| Crystal | Symmetry | Functional | Remark | Formation energy [eV/atom] |
|---|---|---|---|---|
| Ca2Sn2AsP | P4mm | DFT (LDA) | doubtful: it includes the strain energy of another functional's geometry | -0.77 |